Computed values

At the r2SCAN meta-GGA level, hexagonal LuYO3 [No. 185] (temperature: 300) shows a lattice thermal conductivity in its best direction at 300 K by the Boltzmann equation in r2SCAN of 7.70 W/(m K), a mean lattice thermal conductivity with one isotope of each element at 300 K by the Boltzmann equation in r2SCAN of 6.96 W/(m K), a share of the heat-carrying phonons' scattering that is by four-phonon collisions at 300 K by the Boltzmann equation in r2SCAN of 5.3 %, a free path beyond which half of the heat is carried at 300 K by the Boltzmann equation in r2SCAN of 57.5 nm, a lattice thermal conductivity along a at 300 K by the Boltzmann equation in r2SCAN of 7.70 W/(m K) and a lattice thermal conductivity along b at 300 K by the Boltzmann equation in r2SCAN of 7.70 W/(m K). At the r2SCAN meta-GGA level, stillwellite-type LaSiBO5 [No. 144] shows a lattice thermal conductivity in its best direction at 300 K by the Boltzmann equation in r2SCAN of 5.30 W/(m K) and a ratio of the lattice thermal conductivity to the linear expansion at 300 K in r2SCAN of 1.03 MW/m. According to r²SCAN+rVV10, ilmenite-type ZnSnO3 [R-3] (temperature: 300) has a lattice thermal conductivity in its best direction at 300 K by the Boltzmann equation in r2SCAN of 8.46 W/(m K), a mean lattice thermal conductivity with one isotope of each element at 300 K by the Boltzmann equation in r2SCAN of 8.05 W/(m K), a share of the heat-carrying phonons' scattering that is by four-phonon collisions at 300 K by the Boltzmann equation in r2SCAN of 12.0 %, a free path beyond which half of the heat is carried at 300 K by the Boltzmann equation in r2SCAN of 54.8 nm, a lattice thermal conductivity along a at 300 K by the Boltzmann equation in r2SCAN of 8.46 W/(m K) and a lattice thermal conductivity along b at 300 K by the Boltzmann equation in r2SCAN of 8.46 W/(m K). At the r²SCAN+rVV10 level, tetragonal InAlP2 [No. 115] (temperature: 300) shows a lattice thermal conductivity in its best direction at 300 K by the Boltzmann equation in r2SCAN of 41.84 W/(m K), a mean lattice thermal conductivity with one isotope of each element at 300 K by the Boltzmann equation in r2SCAN of 37.72 W/(m K), a share of the heat-carrying phonons' scattering that is by four-phonon collisions at 300 K by the Boltzmann equation in r2SCAN of 8.0 %, a free path beyond which half of the heat is carried at 300 K by the Boltzmann equation in r2SCAN of 295.2 nm, a lattice thermal conductivity along a at 300 K by the Boltzmann equation in r2SCAN of 41.84 W/(m K) and a lattice thermal conductivity along b at 300 K by the Boltzmann equation in r2SCAN of 41.84 W/(m K). At the r²SCAN+rVV10 level, tetragonal AgAlGeTe4 [No. 82] (temperature: 300) shows a lattice thermal conductivity in its best direction at 300 K by the Boltzmann equation in r2SCAN of 2.57 W/(m K), a mean lattice thermal conductivity with one isotope of each element at 300 K by the Boltzmann equation in r2SCAN of 2.54 W/(m K), a share of the heat-carrying phonons' scattering that is by four-phonon collisions at 300 K by the Boltzmann equation in r2SCAN of 13.0 %, a free path beyond which half of the heat is carried at 300 K by the Boltzmann equation in r2SCAN of 62.8 nm, a lattice thermal conductivity along a at 300 K by the Boltzmann equation in r2SCAN of 2.48 W/(m K) and a lattice thermal conductivity along b at 300 K by the Boltzmann equation in r2SCAN of 2.48 W/(m K). According to r²SCAN+rVV10, Ba2SbBr [Fd-3m] (temperature: 300) has a lattice thermal conductivity in its best direction at 300 K by the Boltzmann equation in r2SCAN of 0.99 W/(m K), a mean lattice thermal conductivity with one isotope of each element at 300 K by the Boltzmann equation in r2SCAN of 0.99 W/(m K), a share of the heat-carrying phonons' scattering that is by four-phonon collisions at 300 K by the Boltzmann equation in r2SCAN of 13.0 %, a free path beyond which half of the heat is carried at 300 K by the Boltzmann equation in r2SCAN of 21.7 nm, a lattice thermal conductivity along a at 300 K by the Boltzmann equation in r2SCAN of 0.99 W/(m K) and a lattice thermal conductivity along b at 300 K by the Boltzmann equation in r2SCAN of 0.99 W/(m K). At the r2SCAN meta-GGA level, trigonal LaSbSiO6 [No. 149] (temperature: 300, grain: 20) shows a lattice thermal conductivity in its best direction at 300 K by the Boltzmann equation in r2SCAN of 10.18 W/(m K), a mean lattice thermal conductivity with one isotope of each element at 300 K by the Boltzmann equation in r2SCAN of 9.48 W/(m K), a share of the heat-carrying phonons' scattering that is by four-phonon collisions at 300 K by the Boltzmann equation in r2SCAN of 4.0 %, a free path beyond which half of the heat is carried at 300 K by the Boltzmann equation in r2SCAN of 32.5 nm, a lattice thermal conductivity along a at 300 K by the Boltzmann equation in r2SCAN of 10.18 W/(m K) and a lattice thermal conductivity along b at 300 K by the Boltzmann equation in r2SCAN of 10.18 W/(m K). At the r2SCAN meta-GGA level, monoclinic Lu2WO6 [No. 13] shows a lattice thermal conductivity in its best direction at 300 K by the Boltzmann equation in r2SCAN of 5.72 W/(m K). According to r2SCAN meta-GGA, tetragonal SiS2 (temperature: 300) has a lattice thermal conductivity in its best direction at 300 K by the Boltzmann equation in r2SCAN of 16.58 W/(m K), a mean lattice thermal conductivity with one isotope of each element at 300 K by the Boltzmann equation in r2SCAN of 14.77 W/(m K), a share of the heat-carrying phonons' scattering that is by four-phonon collisions at 300 K by the Boltzmann equation in r2SCAN of 10.0 %, a free path beyond which half of the heat is carried at 300 K by the Boltzmann equation in r2SCAN of 46.2 nm, a lattice thermal conductivity along a at 300 K by the Boltzmann equation in r2SCAN of 13.46 W/(m K) and a lattice thermal conductivity along b at 300 K by the Boltzmann equation in r2SCAN of 13.46 W/(m K). According to r2SCAN meta-GGA, orthorhombic BeSiO3 [No. 72] (temperature: 300) has a lattice thermal conductivity in its best direction at 300 K by the Boltzmann equation in r2SCAN of 38.20 W/(m K), a mean lattice thermal conductivity with one isotope of each element at 300 K by the Boltzmann equation in r2SCAN of 31.53 W/(m K), a share of the heat-carrying phonons' scattering that is by four-phonon collisions at 300 K by the Boltzmann equation in r2SCAN of 8.6 %, a free path beyond which half of the heat is carried at 300 K by the Boltzmann equation in r2SCAN of 96.5 nm, a lattice thermal conductivity along a at 300 K by the Boltzmann equation in r2SCAN of 38.20 W/(m K) and a lattice thermal conductivity along b at 300 K by the Boltzmann equation in r2SCAN of 25.88 W/(m K). At the r2SCAN meta-GGA level, monoclinic Sc2S3 [No. 12] (temperature: 300) shows a lattice thermal conductivity in its best direction at 300 K by the Boltzmann equation in r2SCAN of 7.95 W/(m K), a mean lattice thermal conductivity with one isotope of each element at 300 K by the Boltzmann equation in r2SCAN of 5.13 W/(m K), a share of the heat-carrying phonons' scattering that is by four-phonon collisions at 300 K by the Boltzmann equation in r2SCAN of 6.2 %, a free path beyond which half of the heat is carried at 300 K by the Boltzmann equation in r2SCAN of 39.9 nm, a lattice thermal conductivity along a at 300 K by the Boltzmann equation in r2SCAN of 3.97 W/(m K) and a lattice thermal conductivity along b at 300 K by the Boltzmann equation in r2SCAN of 7.95 W/(m K). According to r²SCAN+rVV10, monoclinic Cu2HfSe3 [No. 12] (temperature: 300) has a lattice thermal conductivity in its best direction at 300 K by the Boltzmann equation in r2SCAN of 2.18 W/(m K), a mean lattice thermal conductivity with one isotope of each element at 300 K by the Boltzmann equation in r2SCAN of 1.74 W/(m K), a share of the heat-carrying phonons' scattering that is by four-phonon collisions at 300 K by the Boltzmann equation in r2SCAN of 15.0 %, a free path beyond which half of the heat is carried at 300 K by the Boltzmann equation in r2SCAN of 54.4 nm, a lattice thermal conductivity along a at 300 K by the Boltzmann equation in r2SCAN of 1.72 W/(m K) and a lattice thermal conductivity along b at 300 K by the Boltzmann equation in r2SCAN of 2.18 W/(m K). At the r2SCAN meta-GGA level, tetragonal Be2PoTe [No. 122] (temperature: 300) shows a lattice thermal conductivity in its best direction at 300 K by the Boltzmann equation in r2SCAN of 28.26 W/(m K), a mean lattice thermal conductivity with one isotope of each element at 300 K by the Boltzmann equation in r2SCAN of 32.73 W/(m K), a share of the heat-carrying phonons' scattering that is by four-phonon collisions at 300 K by the Boltzmann equation in r2SCAN of 7.0 %, a free path beyond which half of the heat is carried at 300 K by the Boltzmann equation in r2SCAN of 166.7 nm, a lattice thermal conductivity along a at 300 K by the Boltzmann equation in r2SCAN of 28.26 W/(m K) and a lattice thermal conductivity along b at 300 K by the Boltzmann equation in r2SCAN of 28.26 W/(m K). At the r2SCAN meta-GGA level, orthorhombic SrZnO2 [No. 62] (temperature: 300) shows a lattice thermal conductivity in its best direction at 300 K by the Boltzmann equation in r2SCAN of 6.38 W/(m K), a mean lattice thermal conductivity with one isotope of each element at 300 K by the Boltzmann equation in r2SCAN of 5.23 W/(m K), a share of the heat-carrying phonons' scattering that is by four-phonon collisions at 300 K by the Boltzmann equation in r2SCAN of 5.9 %, a free path beyond which half of the heat is carried at 300 K by the Boltzmann equation in r2SCAN of 24.9 nm, a lattice thermal conductivity along a at 300 K by the Boltzmann equation in r2SCAN of 5.22 W/(m K) and a lattice thermal conductivity along b at 300 K by the Boltzmann equation in r2SCAN of 6.38 W/(m K). According to r2SCAN meta-GGA, tetragonal Be2GeSiN4 [No. 121] (temperature: 300) has a lattice thermal conductivity in its best direction at 300 K by the Boltzmann equation in r2SCAN of 110.39 W/(m K), a mean lattice thermal conductivity with one isotope of each element at 300 K by the Boltzmann equation in r2SCAN of 121.63 W/(m K), a share of the heat-carrying phonons' scattering that is by four-phonon collisions at 300 K by the Boltzmann equation in r2SCAN of 1.6 %, a free path beyond which half of the heat is carried at 300 K by the Boltzmann equation in r2SCAN of 228.6 nm, a lattice thermal conductivity along a at 300 K by the Boltzmann equation in r2SCAN of 110.39 W/(m K) and a lattice thermal conductivity along b at 300 K by the Boltzmann equation in r2SCAN of 110.39 W/(m K). According to r2SCAN meta-GGA, InAlO3 [P63/mmc] (temperature: 300) has a lattice thermal conductivity in its best direction at 300 K by the Boltzmann equation in r2SCAN of 30.16 W/(m K), a mean lattice thermal conductivity with one isotope of each element at 300 K by the Boltzmann equation in r2SCAN of 28.93 W/(m K), a share of the heat-carrying phonons' scattering that is by four-phonon collisions at 300 K by the Boltzmann equation in r2SCAN of 2.7 %, a free path beyond which half of the heat is carried at 300 K by the Boltzmann equation in r2SCAN of 101.5 nm, a lattice thermal conductivity along a at 300 K by the Boltzmann equation in r2SCAN of 30.16 W/(m K) and a lattice thermal conductivity along b at 300 K by the Boltzmann equation in r2SCAN of 30.16 W/(m K).